At the r2SCAN+rVV10 level, orthorhombic Ni-Cu-Ag compound Ni₂CuAg₃ in Amm2, orthorhombic (remark: doubtful: it includes the strain energy of another functional's geometry) shows an excess enthalpy over a mechanical mixture of I4/mmm NiCu₂ and I4/mmm NiAg₂ of 46.69 meV/atom.
According to PBE, orthorhombic Ni-Cu-Ag compound Ni₂Cu₃Ag in Amm2, orthorhombic (remark: doubtful: it includes the strain energy of another functional's geometry) has an excess enthalpy over a mechanical mixture of I4/mmm NiCu₂ and I4/mmm NiAg₂ of 39.84 meV/atom.